Within r²SCAN on HSE06 geometries, a B-site vacancy in c-boron nitride (charge -1, spin 1, about Cs symmetry, nucleus: N with 3 B at 1.49 to 1.51 Å, 2.76 Å from the atom with the most spin) is found to have a ¹⁴N quadrupole coupling constant e²qQ/h of -0.92 MHz and a spin-up minus spin-down electron count in the atom's Voronoi cell of 0.312 electrons.
Within r²SCAN on r²SCAN+rVV10 geometries, one H2O molecule in amorphous Si2N2O (at one cell's bottleneck, in a ring of 6 Si, 3 N and 3 O atoms, centred 1.4 Å from the nearest atom of the undisturbed glass, closest contact H to O 1.47 Å) (remark: not checked against measurements; a learned potential made the glass; for the intact gas, which may also react with the glass) is found to have an Ea for permeation (highest transition state on the easiest route through the glass vs. the free gas) of 4.63 eV and an activation energy for diffusion, from the most stable site to the top of the easiest path through the glass of 5.03 eV.
an isolated Cu⁰–Se⁰ atom pair (CM-frame energies, classical scattering off the repulsive wall of the lowest electronic state found) was studied in scalar-relativistic CCSD(T) (remark: not checked against measurements), where its diffusion cross section at 100 eV equals 3.59 Å².
an isolated C⁰–Os⁰ atom pair (lowest-energy state found, separate α and β spatial orbitals) was studied in scalar-relativistic r²SCAN, where its number of spin-up minus spin-down electrons with the atoms 0.2 Å apart equals 0.00, its number of spin-up minus spin-down electrons with the atoms 0.25 Å apart equals 0.00, its number of spin-up minus spin-down electrons with the atoms 0.3 Å apart equals 0.00, its number of spin-up minus spin-down electrons with the atoms 0.35 Å apart equals 0.00, its number of spin-up minus spin-down electrons with the atoms 0.4 Å apart equals 0.00 and its number of spin-up minus spin-down electrons with the atoms 0.45 Å apart equals 0.00.
the gas-phase dissociation Ta(NtBu)F2⁺ → Ta(NtBu)F⁺ + F was studied in ωB97M-V//ωB97X-D3(BJ) (remark: not checked against measurements), where its energy of dissociation at 0 K equals 5.87 eV.
Ru substituting for Al at the (101)[010] symmetric tilt grain boundary in θ-CuAl2 (4.34 solute atoms per nm²) was studied in PBEsol + Landauer transport (remark: the same calculation in r2SCAN missed its lab check on pure metals' clean boundaries; a lower structure of the clean boundary exists; may not be converged), where its solute-induced increase in specific grain boundary resistance equals 0.624 fΩ m², its RA product equals 1.26 fΩ m², its R̄ equals 56.0 % and its ballistic Landauer conductance per unit area equals 0.4443 ×10¹⁵ S/m².
a Si DB backed by three Si atoms near the Si(001)/Si2N2O interface (1.0 Å into the Si from interface 2, total charge -1, reaction: Si-H + H in a bond of the channel → bare Si + H2) was studied in HSE06 + transition-state theory with a kT/h prefactor (remark: one path at one site in one model; the bonds that change differ from those named; this method missed its lab check), where its log10(k_forward [s⁻¹]), ZPE included, at 125 °C equals -12.3 and its log10(k_forward [s⁻¹]), ZPE included, at 400 °C equals -1.7.
Pca2₁ Hf0.5Zr0.5O2 with 6.25% Sn on the cation sites ((001) growth plane, 0% biaxial strain, disorder represented by a single quasi-random Hf15Zr15Sn2O64 supercell) was studied in LDA (remark: not checked against measurements), where its a-axis lattice constant equals 5.201 Å, its b lattice parameter equals 4.996 Å and its unit-cell parameter c equals 5.016 Å.
Within optB88-vdW//rev-vdW-DF2, the reaction C6H6* → cyclo[CCHCHCHCHCH]* + H* on Cu(111) (remark: not checked against measurements) is found to have a reaction energy with each species adsorbed separately of 1.04 eV.
Within B2GP-PLYP-D3(BJ)//ωB97X-D3(BJ), gaseous Ni(NH2)2 (name: diamidonickel) (remark: not checked against measurements; spin-contaminated) is found to have an electron affinity at the fixed neutral geometry of 0.84 eV.
Within r2SCAN, the 24 Zn atoms in low-density amorphous InGaZnO4 (4.75 g/cm³) (melt-quench model no. 8, without defects) (remark: such values missed their lab check; a learned potential made the glass) is found to have a mean absolute ⁶⁷Zn quadrupolar coupling constant C_Q over all sites of 32.3 MHz, a magnitude of the ⁶⁷Zn quadrupole coupling constant C_Q averaged over the 5 atoms with 3 O nearest neighbors of 50.1 MHz and a magnitude of the ⁶⁷Zn quadrupole coupling constant C_Q averaged over the 17 atoms with 4 O nearest neighbors of 27.6 MHz.
Within r²SCAN+rVV10, one Ne atom in hydrogenated amorphous silicon nitride (a-SiN:H, 20 at.% H, Si44N62H26 supercell) (at the minimum-energy site of one simulation cell, centre 2.18 Å from the closest atom of the guest-free glass, closest contact Ne···H = 2.26 Å) (remark: not checked against measurements; the glass is a bond-switching model) is found to have an insertion energy (from the gas phase, negative when bound) of 0.01 eV and a zero-point vibrational energy (ZPVE) correction to the solution energy of 0.02 eV.